Calculated properties

## MgMn5O8 in I-4m2
r2SCAN+rVV10 results
energy of formation: -2.26 eV per atom

## Sc3ZrN4 in Cmmm
r2SCAN, from the Fermi surface results
mean plasma frequency: 5.07 eV

## Hf3Rh in Cmcm, no. 63
r²SCAN results
bulk modulus: 118 GPa

## DyZrSn in I4/mmm, no. 139
r²SCAN results
remark: 4f moments left out
largest atomic moment: 0.67 μB
magnetisation: 0.22 T
size of the spin polarisation at Fermi level: 8 %
lead of parallel spins over the best other order: 32 meV per magnetic atom

## La2Te in Pnma, no. 62, wavelength: 633, thickness: 10
PBEsol, from the optical spectrum results
plasma energy of the free electrons: 1.46 eV

## Ag2BeSnTe4 in I-42m, no. 121
r²SCAN results
free path beyond which half of the heat is carried at 300 K by the Boltzmann equation in r2SCAN: 63.8 nm
share of the heat-carrying phonons' scattering that is by four-phonon collisions at 300 K by the Boltzmann equation in r2SCAN: 22.7 %

## Gd3GaO in Pm-3m, no. 221
r²SCAN results
volume: 21.5 Å³ per atom

## orthorhombic SiAs2 in Pbam
HSE results
computed band gap: 1.50 eV

## ZnAl10O16 in R3m, no. 160
r²SCAN results
electronic permittivity by r2SCAN: 3.04

## MgRhBi in Pnma, no. 62
r2SCAN+rVV10, with independent particles results
film's extinction coefficient k at 193 nm: 2.14
film's refractive index n at 193 nm: 1.59
thickness for an optical density of 3 at 193 nm: 50 nm

## Gd3CuO6 in Ia-3, no. 206
r2SCAN+U results
largest atomic moment: 6.83 μB
magnetisation: 1.55 T
lead of parallel spins over the best other order: -31 meV per magnetic atom

## pyroxene-type BiGaO3
Boltzmann equation in r2SCAN results
share of the lattice thermal conductivity that is tunnelling between modes at 300 K by the Boltzmann equation in r2SCAN: 15.50 %
ratio of the best direction's lattice thermal conductivity to the worst's at 300 K by the Boltzmann equation in r2SCAN: 2.13
lattice thermal conductivity in its worst direction at 300 K by the Boltzmann equation in r2SCAN: 1.88 W/(m K)
mean width of the phonons, as a share of their frequency, at 300 K by the Boltzmann equation in r2SCAN: 2.81 %
mean lattice thermal conductivity at 300 K by the Boltzmann equation in r2SCAN: 2.98 W/(m K)

## CoZn4 in P213
r²SCAN results
computed band gap: 0.00 eV

## Mg2ZnSe2S in Cmc21, no. 36
HSE results
computed band gap: 3.50 eV

## Zr5Bi in Cmmm, no. 65
r²SCAN results
largest atomic moment: 0.14 μB
magnetisation: 0.03 T
size of the spin polarisation at Fermi level: 7 %
lead of parallel spins over the best other order: 4 meV per magnetic atom

## MgPo in F-43m
r²SCAN results
electrons' distance to the next band at their edge: 3.93 eV
holes' least distance to the next band, among the states near their edge: 0.00 eV
hole mass in the lightest direction: 0.85 mₑ
hole mass in the heaviest direction: 0.85 mₑ
distance from the holes' edge to the other spin's: 0.00 eV
holes' distance to the next band at their edge: 0.00 eV